Compound	Space group	System	Theory	Remark	Result
PtGa2O5	C2/m	-	r²SCAN	-	formation energy -1.52 eV/atom
CuAu-ordered GaAlN2	-	temperature: 300	HSE	-	lattice thermal conductivity in its best direction at 300 K by the Boltzmann equation in HSE06 161.80 W/(m K); mean lattice thermal conductivity with one isotope of each element at 300 K by the Boltzmann equation in HSE06 158.62 W/(m K); share of the heat-carrying phonons' scattering that is by four-phonon collisions at 300 K by the Boltzmann equation in HSE06 2.1 %; free path beyond which half of the heat is carried at 300 K by the Boltzmann equation in HSE06 340.3 nm; lattice thermal conductivity along a at 300 K by the Boltzmann equation in HSE06 161.80 W/(m K); lattice thermal conductivity along b at 300 K by the Boltzmann equation in HSE06 161.80 W/(m K)
orthorhombic MoO(OH)	Pmn2_1, No. 31	temperature: 300	r²SCAN+U	without scattering by spins	lattice thermal conductivity in its best direction at 300 K by the Boltzmann equation in r2SCAN+U 38.42 W/(m K); mean lattice thermal conductivity with one isotope of each element at 300 K by the Boltzmann equation in r2SCAN+U 39.57 W/(m K); lattice thermal conductivity along a at 300 K by the Boltzmann equation in r2SCAN+U 36.00 W/(m K); lattice thermal conductivity along b at 300 K by the Boltzmann equation in r2SCAN+U 34.22 W/(m K); lattice thermal conductivity along c at 300 K by the Boltzmann equation in r2SCAN+U 38.42 W/(m K)
rhombohedral Cs2HfGe2O6	R-3m, No. 166	-	r²SCAN+rVV10	-	formation energy -2.39 eV/atom